First-principles data

amorphous Si3N4 surface terminated with 4.3 NH2 and 4.3 NH per nm², etch step (*N)SiF3 + HF(g) + HF(g) → *NH + HF(g) + SiF4(g) (HF breaking the last Si-N back bond, with a second HF as the proton's relay; once the site has reacted with 2 HF), initial d(Si-F) = 1.57, 1.58, 1.59 Å and d(Si-N) = 1.68 Å at the reacting Si, 1.68 Å bond broken, cell area 1.16 nm² / HSE06-D3(BJ)//r2SCAN+rVV10 (remark: one patch of a glass that a learned potential made; one site of one small amorphous model; the reference surface relaxed to a lower form; the surface is metastable, as it has a lower form) / theoretical electronic band gap of the thin slab prior to the step, with surface states included: 4.88 eV / vacuum-aligned HOMO level of the starting slab: -5.74 eV / lowest unoccupied orbital energy of the initial slab on the absolute vacuum scale: -0.86 eV
V2AlC (vanadium aluminum carbide) in P6_3/mmc, nitrogen trapped by the aluminum vacancy, N coordinated by 2 Al and 2 V, vacancy formation energy included, N referenced to N2 gas and removed Al to elemental Al / PBEsol on rescaled r2SCAN geometries (remark: not checked against measurements) / solution energy E_sol excluding zero-point energy: 1.88 eV / impurity solution energy after r2SCAN zero-point correction: 1.90 eV
amorphous InZnO_x (In/Zn = 2/1), Zn atom (neighbours O at 1.93, 1.95 and 2.05 Å; H at 1.72 Å; nearest metal Zn at 2.81 Å; 1.72 Å from the defect) at an O vacancy with one H 3.3 Å away (charge 0; as H on metal; the missing O was bonded to 1 In and 2 Zn; the metals nearest to the vacant site are In at 2.0 Å, In at 2.0 Å, In at 2.6 Å, In at 2.7 Å and In at 3.8 Å) / HSE06 on r2SCAN geometries (remark: not checked against measurements; a learned potential made the glass; it may ionize in a larger cell; the isotropic part lacks core polarization; this form is never the stable one in HSE06) / ⁶⁷Zn isotropic hyperfine parameter A_iso: 22.3 MHz / ⁶⁷Zn hyperfine coupling A_xx (smallest-magnitude principal value): 19.6 MHz / intermediate-magnitude ⁶⁷Zn A-tensor principal component: 20.6 MHz / principal value of A(⁶⁷Zn) with the largest magnitude: 26.7 MHz
GaP (gallium phosphide), pair made of a N substitutional on P and interstitial H (N_{P}–H_{i}), charge -1, C2v symmetry, local vibrational mode: the 2nd highest of 6 / DFT-r2SCAN (remark: the cell may be too small) / harmonic vibrational frequency: 1177 cm-1 / harmonic frequency calculated in the 64-atom host supercell with one k-point: 1166 cm-1 / harmonic vibrational frequency of the deuterated defect (H → D): 850 cm-1 / ν̃_harm (¹⁴N → ¹⁵N at the defect's N): 1176 cm-1
reaction ZrCpCl3* + Al(CH3)3* → Al(CH3)3Cl* + ZrCpCl2* on Al-terminated D023-ZrAl3(110) / RPBE//rev-vdW-DF2 (remark: this method puts whole depositions too far uphill) / energy change of the surface reaction, each species adsorbed on its own: -0.24 eV
the reaction Pt(CH3)(Cp)* → Pt(Cp)* + CH3* on Pt(111) / harmonic transition-state theory on rev-vdW-DF2 (remark: this method missed its lab check on barriers; an adsorbate's ring lies on the surface, and has nearly left its metal) / log10 k_f(200 °C) in s⁻¹: 6.9 / log10 k_f(300 °C) in s⁻¹: 7.9 / log10 k_f(400 °C) in s⁻¹: 8.6
gaseous GaMe(NMe2), name: (dimethylamido)(methyl)gallium / binary-encounter-Bethe (BEB) theory on G0W0 levels//ωB97X-D3(BJ) (remark: not checked against measurements) / electron energy at the peak of the ionisation cross section: 72 eV
amorphous InZnO_x (In/Zn = 1/1), Zn atom (bonded to 5 O; 3.96 Å from the defect) at an O vacancy with one H 2.3 Å away (charge -1; as H on metal; the missing O was bonded to 1 In and 3 Zn; the metals nearest to the vacant site are In at 1.5 Å, Zn at 1.7 Å, Zn at 1.9 Å, Zn at 2.4 Å and Zn at 3.4 Å) / HSE06 on r2SCAN geometries (remark: such values missed their lab check; a learned potential made the glass; it may ionize in a larger cell; metals trap two of the electrons, and in HSE06 such forms are almost never as stable as charge +1; the sign means little, as η is near 1) / nuclear quadrupole coupling constant C_Q of ⁶⁷Zn: -20.6 MHz
polar orthorhombic (Pca21) ZrO2, clamped to the polar phase's (101) plane at +3% biaxial strain, in its own lowest orientation / HSE06 on r2SCAN+rVV10 geometries (remark: not checked against measurements) / highest occupied state relative to that of the polar Pca2_1 film (anion alignment): 0.00 eV / conduction-band offset relative to the polar Pca21 film (anion-aligned): 0.00 eV
fluorine substituting for oxygen in amorphous indium gallium zinc oxide (In:Ga:Zn = 1:1:4), at an O site with original Ga–O bonds of 1.84 and 1.88 Å and Zn–O bonds of 2.02 and 2.25 Å / DFT-r2SCAN (remark: a learned potential made the glass; not checked against measurements; one site in one model; includes a lasting rearrangement of the glass) / Fermi level, counted upwards from the conduction band minimum, at which the ion takes two electrons and parts into a neutral O vacancy and a distant ion (charge +1): 0.81 eV
a-HfO2 with 6.7 F/nm², ligand transfer F* + Hhfac → hfac* + HF, which hands hfac to a top Hf atom (originally bonded to 5 F and 1 O), simulation cell with a 1.19 nm² cross-section parallel to the surface / HSE06-D3(BJ)//r2SCAN+rVV10 (remark: r2SCAN+rVV10 missed its lab check on barriers; a higher saddle may lie on the way; a lower path may exist; a more strongly bound state lies off this path; one patch of a glass that a learned potential made; the barrier may be largely the molecule's release from another site; the surface is metastable, as it has a lower form) / overall barrier height with desorption, max(E_j − E_i) for state j after state i: 1.08 eV
a-In–Ga–Zn–O with cation ratio In:Ga:Zn = 1:1:2, O atom (bonded to 2 In and 1 Ga; 3.67 Å from the defect) at interstitial H (charge -1; as a hydroxyl; nearest metals Zn at 2.5 Å, Zn at 2.5 Å, Zn at 2.7 Å, Ga at 2.8 Å and In at 3.1 Å) / LAK on r2SCAN geometries (remark: such values missed their lab check; a learned potential made the glass; it may ionize in a larger cell; metals trap two of the electrons, and in HSE06 such forms are almost never as stable as charge +1; includes a lasting rearrangement of the glass) / C_Q(¹⁷O): 3.44 MHz
an As vacancy near the interface of HfO2 on GaAs(110), 0.9 Å into the GaAs from interface 1, the upper (110) face of GaAs against HfO2, at a site bonded to 3 Ga + 1 Hf / DFT-r2SCAN (remark: one site in one model; a metastable level in HSE06; includes a wider rearrangement of the stack; not converged with the cell's size; the same calculation in HSE06 missed its lab check) / energy of the +1/0 transition level relative to the valence-band edge of GaAs: 0.52 eV / energy of the 0/-1 transition level relative to the valence-band edge of GaAs: 0.26 eV
the gas-phase dissociative ionization e⁻ + LaCl3(PMe3) → LaCl3 + PMe3⁺ + 2 e⁻ / B2GP-PLYP-D3(BJ)//ωB97X-D3(BJ) (remark: not checked against measurements) / thermodynamic energy threshold E_thr at 0 K: 9.12 eV
Pd adatom on free-standing 1H-phase MoS2 monolayer under 4% biaxial tension with a top-face and a bottom-face S vacancy placed as close as possible, at the first-order saddle point of the penetration path / r2SCAN+rVV10 / out-of-plane distance from the centre plane of the sheet: 0.40 Å / Bader partial charge of palladium: -0.63 e / site-projected moment of Pd (Hirshfeld scheme): 0.11 μ_B / total magnetic moment: 2 μ_B / shortest palladium–molybdenum distance: 2.36 Å / sheet deformation energy: 1.78 eV
bare Mo(110) surface, N atom (bonded to 2 C and Hf; one of 2 alike) of intact adsorbed HfCp(NMe2)3, adsorbate coverage of 0.89 per nm² / r2SCAN+rVV10 (remark: partly dissociated, with a bond stretched by over 18%) / nitrogen–carbon bond length: 1.45 Å / nitrogen–hafnium bond length: 2.06 Å / height relative to the topmost heavy atom of the surface before adsorption: 3.8 Å